crystal & space group & case & functional & nearest-neighbour distance of Cl in the bulk, charge state +3 [Å] & q_Löwdin(Cl), bulk, defect charge +3 [e] \\
\hline
SiC (carborundum) & P6$_{3}$mc & Cl_C at a 90° C-core Shockley partial on the (0001) basal plane, 4H polytype, Burgers vector 1/3⟨1-100⟩, line along ⟨11-20⟩, glide plane (0001), core structure: glide set, with the double-period reconstruction, one defect per 12.3 Å of line & r²SCAN & 2.28 & 0.12 \\